First-principles data

Mg3Zn5O8 (space group Pm), neutral H interstitial, 32-atom cell, from the pure elements / PBE / formation energy 1.6 eV
Li2VO2F, slab model of the (100) surface, about 9 Å thick (on the ordered crystal's own axes) / LDA / work function Φ 3.2 eV
NaBi3 (space group P63/mmc), neutral Na vacancy, 24-atom cell, Bi-rich / PBEsol / formation energy 0.4 eV
A7 P (space group R-3m) / r2SCAN+D3(BJ) / DOS within ~0.4 eV of EF 0.196 states/eV per atom / Poisson's ratio (Hill) 0.106 [measured: P (white, I-43m): Poisson's ratio 0.335]
Sr4ZrTi3O12 (space group Im-3m, #229) / PBE / computed band gap 2.1 eV
SnGe5C6 (space group Cm) / PET-OMAD-S (machine-learned potential) / E_form 0.5 eV atom⁻¹
Sc2Ni2In (space group P4/mbm, #127), neutral antisite Sc on the In sublattice, 30-atom cell, from the pure elements / PBEsol / formation energy 0.6 eV
ordered Cd0.5Hg0.5S (11-20) surface (space group P3m1, #156), 6.2 Å film / PBEsol / nearest-neighbor distance averaged over all atoms 2.469 Å / distance between the top and bottom atomic planes of the slab 4.432 Å / minimum nearest-neighbour distance 2.432 Å
HgZn2SeTe2 (100) surface (space group Imm2, #44), 8.6 Å film / PBEsol / γ_surf 0.3 J m⁻²
ordered W0.5Mo0.5N (space group P6_3/mmc, #194), neutral vacancy on the Mo sublattice, 32-atom cell, from the pure elements / PET-OMat-S (machine-learned potential) / formation energy 0.0 eV
M'-LuTaO4 (space group P2/c, #13) / HSE06@PBE / computed band gap 6.0 eV
TlInP2 (space group R3m), (11-20) surface, 10.7 Å film / r2SCAN0 / electron affinity 4.1 eV
MoRe (space group R-3m) / PBE / cell length a 2.791 Å / lattice parameter c 13.71 Å
ordered Hf0.5Zr0.5Se2 (space group P2_1/m, #11) / PBE+D3(BJ) / average spacing between neighboring layers 6.056 Å
CuSe (space group P4/nmm), sheet, 1 layer / PBE / DOS within ~0.2 eV of EF 0.634 states/eV per atom
WMo2Si6 (space group C222, #21), neutral vacancy on the Si sublattice (next to 2 Mo, 5 Si and 3 W), 36-atom cell, from the pure elements / PET-OMAD-S (machine-learned potential) / formation energy 1.0 eV
WMoSSe3 (space group Cm, #8), substitutional P impurity at the S site (next to 1 Mo and 2 W), 1 in 4 / PBE+D3(BJ) / computed largest energy gap near the Fermi level 0.507 eV / computed HOMO-LUMO gap 0.000 eV
Hf3TiS8 (space group P2/m), sheet, 1 layer / rev-vdW-DF2 / electron affinity 5.8 eV
B2O3 (space group R-3c, #167), isolated sheet, 3 layers / rev-vdW-DF2 / harmonic average of the effective mass of holes over crystal directions 1.274 mₑ
Sc2InN3 (space group P-3m1, #164), neutral vacancy on the N sublattice (next to 6 Sc), 24-atom cell, from the pure elements / PBEsol / formation energy 4.2 eV
InGaS3 (space group R32), neutral Ga-on-In antisite, 30-atom cell, from the pure elements / AM05 (remark: doubtful: it includes the strain energy of another functional's geometry) / formation energy 0.1 eV
In3GaTe2Se2 (space group P3m1, #156), substitutional Cl impurity at the Se site (next to 3 Ga), 1 in 8 / LDA (remark: doubtful) / total magnetization of the cell 0.011 μB / largest local spin magnetic moment μ_spin 0.001 μB
SrCu5 (space group P6/mmm), neutral Sr vacancy, under +3% of biaxial strain in the (0001) plane, 36-atom cell / PBE / average outward breathing displacement of the defect's nearest neighbours -0.016 Å / maximum atomic displacement in the host lattice 0.285 Å
MgCd2ZnO4 (space group P3m1, #156), substitutional Al impurity at the Cd site (site 1 of 2), 1 in 8 / PBE / cell length a 3.423 Å / lattice parameter c 11.18 Å / doped-site bond distance d_avg, averaged over the 4 nearest neighbours 1.814 Å / relative variation of the volume per atom -2.786 %